Compound & System & Functional & Remark & ΔV (electrostatic potential averaged over atomic sites, layer 2 − layer 1, counted from the bottom) [mV] & ΔV (electrostatic potential averaged over atomic sites, layer 3 − layer 2, counted from the bottom) [mV] & ΔV (electrostatic potential averaged over atomic sites, layer 4 − layer 3, counted from the bottom) [mV] & ΔV (electrostatic potential averaged over atomic sites, layer 5 − layer 4, counted from the bottom) [mV] \\
\hline
5-layer stack of BN in Ab Bc Ab Bc Cb stacking & atomic planes listed from the bottom, A/B/C for anions and a/b/c for cations & LDA & not checked against measurements & 157.3 & -136.7 & 140.3 & -12.7 \\